First-principles data

Task: estimate the DFT-HSE06 result for a Ge vacancy near the interface of HfO₂/SiO₂ on Si₀.₇₅Ge₀.₂₅(001) pseudomorphically strained to Si (interface 4 (SiO₂ at the lower (001) face of Si₀.₇₅Ge₀.₂₅), 3.1 Å into Si₀.₇₅Ge₀.₂₅, bonded to 2 Ge + 2 Si) (remark: one site in one model; not converged with the cell's size; this method missed its lab check).
Answer: optical (vertical) defect level for charge +1 → 0, referenced to the valence band edge of Si₀.₇₅Ge₀.₂₅ 0.24 eV, Franck-Condon shift in the final state of the +1 → 0 charge transition 0.21 eV and mass-weighted displacement ΔQ between charge states +1 and 0 6.6 amu^½ Å